Calculated properties

MoOCl(ads) → MoO(ads) + Cl(ads) on Mo3Si(110) (Si termination, Si precoverage 14.8 nm⁻²), supercell area of 1.35 nm²
functional: rev-vdW-DF2
remark: this method missed its lab check on clean surfaces' barriers; an adsorbed state may be short-lived; the layer has a lower arrangement that the search missed; the surface itself rearranges
activation energy (Ea) relative to the adsorbed reactant state: 0.45 eV

reaction (Cp)* → cyclo[CCHCHCHCH]* + H* on Si-terminated hexagonal MoSi2(10-11)
functional: r²SCAN+rVV10//rev-vdW-DF2
remark: the same calculation in rev-vdW-DF2 missed its lab check
activation energy (Ea) relative to the adsorbed reactant state: 1.24 eV

the reaction Co(CH2CHCH2)(CO)3* → Co(CH2CHCH)(CO)3* + H* on Si-terminated CoSi2(111) precovered with 6.1 CH2CHCH2 per nm², 1.49 nm² cell
functional: r²SCAN+rVV10//rev-vdW-DF2
remark: the same calculation in rev-vdW-DF2 missed its lab check on clean surfaces' barriers; the surface itself rearranges
activation energy (Ea) relative to the adsorbed reactant state: 2.31 eV
apparent activation barrier, referenced to the gas-phase reactant: 1.60 eV

CHCHCCHCH(ads) → CHCHCCHC(ads) + H(ads) on the Ir(100) surface
functional: r²SCAN+rVV10//rev-vdW-DF2
remark: the same calculation in rev-vdW-DF2 missed its lab check
activation energy (Ea) relative to the adsorbed reactant state: 1.21 eV

cyclo[CCHCHCHCH]* + * → cyclo[CCCHCHCH]* + H* on Ti5Si3(0001) (Si/Ti-terminated)
functional: optB88-vdW//rev-vdW-DF2
remark: the same calculation in rev-vdW-DF2 missed its lab check; the program warned about an electronic state
activation energy (Ea) relative to the adsorbed reactant state: 0.34 eV

reaction Zr(N(CH3)2)3(Cp)* → Zr(cyclo[CCHCHCHCH])(N(CH3)2)3* + H* on Si-terminated ZrSi2(021) (axes c < a < b)
functional: r²SCAN+rVV10//rev-vdW-DF2
remark: the same calculation in rev-vdW-DF2 missed its lab check
activation energy (Ea) relative to the adsorbed reactant state: 0.52 eV
apparent activation barrier, referenced to the gas-phase reactant: -0.99 eV

Al(CH3)F2* → AlF2* + CH3* on Al/Ru-terminated RuAl(110)
functional: r²SCAN+rVV10//rev-vdW-DF2
remark: the same calculation in rev-vdW-DF2 missed its lab check; the slab's lower magnetic state isn't used
activation energy (Ea) relative to the adsorbed reactant state: 0.02 eV
apparent activation barrier, referenced to the gas-phase reactant: -1.98 eV

cyclo[C(CH2)CCCHCH](ads) → cyclo[C(CH)CCCHCH](ads) + H(ads) on Al-terminated ZrAl3(110) (D0_23 structure)
functional: RPBE//rev-vdW-DF2
activation energy (Ea) relative to the adsorbed reactant state: 1.58 eV

C2H4(ads) → CH2CH(ads) + H(ads) on the Rh(100) surface
functional: rev-vdW-DF2
remark: this method missed its lab check
activation energy (Ea) relative to the adsorbed reactant state: 0.38 eV
apparent activation barrier, referenced to the gas-phase reactant: -1.05 eV

CH3N(CH3)CH2CHNCH(ads) → N(CH3)2(ads) + CH2CHNCH(ads) on NiAl(100) with Al termination
functional: RPBE//rev-vdW-DF2
activation energy (Ea) relative to the adsorbed reactant state: 0.75 eV

N,N'-dimethylacetamidinate detachment from adsorbed Al(Me-amd)(CH3)2 on aluminum-terminated Ni2Al3(10-11), leaving Al(CH3)2* and Me-amd*, Me-amd: N,N'-dimethylacetamidinate
functional: optB88-vdW//rev-vdW-DF2
remark: the same calculation in rev-vdW-DF2 missed its lab check
activation energy (Ea) relative to the adsorbed reactant state: 0.62 eV
apparent activation barrier, referenced to the gas-phase reactant: -1.80 eV

reaction Cu(cyclo[CH2CH2CHCHCH2CHCHCH])* → Cu* + cyclo[CH2CH2CHCHCH2CHCHCH]* on Al/Cu-terminated θ-CuAl2(101)
functional: rev-vdW-DF2
remark: this method missed its lab check; the saddle has no imaginary mode on a rigid slab; the surface itself rearranges
activation energy (Ea) relative to the adsorbed reactant state: 0.49 eV